First-principles data

Formula & Symmetry & System & Method & Remark & Result \\
\hline
FeNaS$_2$O$_8$ & C2/m & neutral Fe antisite on the S site, pure-element reservoirs, 36-atom supercell & hybrid DFT (HSE06) & not the ground state; doubtful: it includes the strain energy of another functional's geometry & formation energy 4.66 eV \\
ordered Zr$_{0.5}$Ti$_{1.5}$B & Cm & - & SevenNet-l3i5 (machine-learned potential) & - & formation energy -0.48 eV/atom \\
ordered Mg$_{0.5}$Zn$_{0.5}$O (100) & Pna2$_1$ & 8.5 Å thick & DFT (PBEsol) & - & surface energy 1.20 J/m2 \\
PdAuAg4 & C2/m & (100) surface, 12.8 Å film & DFT (r2SCAN) & - & surface energy 1.10 J/m2 \\
Cu$_4$Co$_3$ & R3m & - & DFT (PBEsol) & - & lowest optical phonon at the zone centre (negative if imaginary) 56.23 cm⁻¹ \\
GaPd$_2$La$_5$ & Fmmm & neutral interstitial Pd, pure-element reservoirs, 32-atom supercell & r2SCAN+SOC & doubtful: it includes the strain energy of another functional's geometry & formation energy -0.91 eV \\
RuLaBa$_2$O$_6$ & P$\bar{1}$ & Mg dopant on a La site, 1-in-4 replacement & HISS & not the ground state; doubtful: the cell isn't fully relaxed & calculated widest gap near the Fermi level 1.724 eV; calculated gap between filled and empty levels 0.046 eV; net spin moment of the cell 11 μB; largest spin moment on one atom 1.919 μB \\
AgScGe & P$\bar{6}$m2 & Ga dopant on a Ge site, 1-in-12 replacement & SG4 & - & density of states within about 0.4 eV of the Fermi level 0.324 states/eV per atom \\
GaIn$_4$As$_2$Sb$_3$ (100) & Imm2 & 4.4 Å thick & DFT (PBEsol) & - & electron affinity 4.01 eV \\
AuRu$_2$La$_5$ & Fmmm & Ni dopant on a Ru site, 1-in-8 replacement & MACE-MPA-0 (machine-learned potential) & - & substitution energy 0.20 eV \\
Ti4Co4Cu4Ga2AlIn & I-42m & - & PET-OMat-S (machine-learned potential) & - & transverse speed of sound in a polycrystal 2.397 km/s; elastic Debye temperature 338.9 K \\
Al$_3$PtMg$_3$Ge$_2$ & P$\bar{6}$2m & - & optB88-vdW & - & density of states within about 0.2 eV of the Fermi level 0.206 states/eV per atom \\
AuOCl & R$\bar{3}$ & H dopant on an O site, 1-in-12 replacement & DFT (r2SCAN) & - & substitution energy 1.48 eV \\
Hf2WIrO8 & Cmmm & - & DFT (r2SCAN) & - & lattice constant a 6.643 Å; lattice constant b 6.667 Å; lattice constant c 6.430 Å \\
ErMn2Ge2(100) slab & I4/mmm, no. 139 & 5.8 Å thin film & PET-OMat-S (machine-learned potential) & - & surface energy 1.64 J/m2 \\
6H-Ta$_2$Ba$_4$O$_9$ & P6$_3$/m & Re dopant on a Ta site, 1-in-4 replacement & DFT (r2SCAN) & - & net spin moment of the cell 2 μB \\
Sc4WRu5 & P4/mmm & - & OFR2 & - & density of states within about 0.2 eV of the Fermi level 0.595 states/eV per atom \\
Co$_6$TiSi$_5$ & P2/m & neutral missing Si atom (8-fold site), pure-element reservoirs, 48-atom supercell & DFT (r2SCAN) & doubtful: it relaxed to a cell whose proportions differ from the given one's by over 8% & formation energy -0.06 eV \\
Sr2Pd4Zn5 & Fmmm & Mg substituting for Zn (site 3 of 3), 1 in 15 & DFT (PBEsol) & - & density of states within about 0.4 eV of the Fermi level 0.364 states/eV per atom \\
Au$_2$EuGe$_2$ (100) & I4/mmm & 6.6 Å thick & DFT (PBEsol) & - & surface energy 1.00 J/m2 \\
TiZr$_4$Hf$_2$Sc & P4/mmm & vanadium dopant on a Ti site, 1-in-4 replacement & hybrid DFT (HSE06) & doubtful: it includes the strain energy of another functional's geometry & substitution energy -0.06 eV \\
Ni7Au2 & P-31m & neutral Ni-on-Au antisite, 27-atom cell & DFT-LDA & - & density of states within about 0.4 eV of the Fermi level 1.637 states/eV per atom; spin polarisation near the Fermi level -59.52 %; net spin moment of the cell 12.87 μB; largest spin moment on one atom 0.648 μB \\
BaMnRhP2 & I-4m2, no. 119 & neutral P monovacancy (VP), 25-atom host supercell, chemical potentials taken from the elemental phases & DFT (PBEsol) & - & formation energy 3.57 eV \\
ordered InP$_{0.6}$As$_{0.4}$ (100) & C2 & 18.8 Å thick & rSCAN & - & electron affinity 3.63 eV \\
GaIn$_5$Zn$_2$Sr$_2$ & Amm2 & - & PET-OMat-S (machine-learned potential) & - & shear modulus (Hill average) 20.90 GPa; Young's modulus (Hill average) 53.33 GPa; highest zone-centre vibration of the computed cell 204.9 cm⁻¹; energy of mixing from SrZnIn3 and SrZnGa3 in the I4mm structure -1.496 meV/atom; Poisson's ratio (Hill average) 0.276; longitudinal speed of sound in a polycrystal 3.328 km/s \\
AlZn$_2$PtY$_4$ (11$\bar{2}$0) & R$\bar{3}$m & 9.9 Å thick & DFT-LDA & - & work function 2.91 eV \\
BeMgSe$_2$ & Cm & neutral missing Se atom (next to 1 Be), supercell of 48 atoms & hybrid DFT (HSE06) & - & largest shift of a host atom 0.440 Å \\
Mo$_3$Nb$_2$ & P4/mmm & neutral interstitial H, supercell size: 40 atoms, chemical potential limit: Mo-rich & DFT (PBEsol) & - & formation energy -0.14 eV \\
InSrBa$_2$O & P4/mmm & neutral missing In atom, supercell of 40 atoms & DFT (PBEsol) & - & density of states within about 0.4 eV of the Fermi level 0.599 states/eV per atom \\
TeO$_2$ (100) & Fdd2 & 9.7 Å thick & TM & - & ionization potential 6.34 eV \\
CrAuTe$_2$ (11$\bar{2}$0) & R$\bar{3}$m & 5.9 Å thick & HSE12s & doubtful: this k-mesh is coarse for a metal & work function 5.31 eV \\
Ga$_2$Pd$_2$ScLa & P$\bar{3}$m1 & - & DFT (PBEsol) & - & calculated band gap 0.00 eV \\